| crystal | case | method | remark | result |
|---|---|---|---|---|
| amorphous InGaZnO<sub>4</sub> quenched at 270 K/ps | In atom (bonded to 4 O and 1 H; to 5 O without the defect; 1.96 Å from the defect) at an O vacancy holding one H (charge +1; as H on metal; the missing O was bonded to 1 In, 1 Ga and 1 Zn; nearest metals Ga at 2.0 Å, In at 2.1 Å, Zn at 2.7 Å, In at 3.1 Å and Ga at 3.4 Å) | r²SCAN | such values missed their lab check, which had only other elements; a learned potential made the glass; the sign means little, as η is near 1 | quadrupole coupling C_Q of ¹¹⁵In 105 MHz; field-gradient asymmetry η 0.99 |
| a-InGaO (In:Ga = 3:1) | In atom (bonded to 4 O at 2.02 to 2.09 Å), defect-free quenched configuration #1 | r2SCAN with semicore states | such values missed their lab check, which had only other elements; a learned potential made the glass | quadrupole coupling C_Q of ¹¹⁵In -318 MHz |
| amorphous mixed oxide of indium, gallium and zinc in the atomic proportions 3:1:1 | In atom (bonded to 6 O; 2.87 Å from the defect) at interstitial H (charge +1; as a hydroxyl; nearest metals In at 2.6 Å, In at 2.6 Å, In at 2.8 Å, In at 2.9 Å and In at 3.1 Å) | HSE06 on r2SCAN geometries | such values missed their lab check, which had only other elements; a learned potential made the glass | quadrupole coupling C_Q of ¹¹⁵In -300 MHz |
| amorphous mixed oxide of indium, gallium and zinc in the atomic proportions 10:1:1 | In atom (bonded to 5 O and 1 H; to 5 O without the defect; 2.24 Å from the defect) at interstitial H (charge -1; as H on metal; nearest metals In at 1.9 Å, In at 2.2 Å, In at 2.5 Å, In at 3.4 Å and In at 3.6 Å) | LAK on r2SCAN geometries | such values missed their lab check, which had only other elements; a learned potential made the glass; usually not the lowest form at this charge; includes a lasting rearrangement of the glass | quadrupole coupling C_Q of ¹¹⁵In 174 MHz |
| non-crystalline In<sub>2</sub>O<sub>3</sub> | In atom (bonded to 5 O; to 6 O without the defect; 2.36 Å from the defect) at an O vacancy (charge +2; the missing O was bonded to 3 In; nearest metals In at 2.2 Å, In at 2.4 Å, In at 2.6 Å, In at 3.2 Å and In at 3.6 Å) | LAK on r2SCAN geometries | such values missed their lab check, which had only other elements; a learned potential made the glass | quadrupole coupling C_Q of ¹¹⁵In -236 MHz |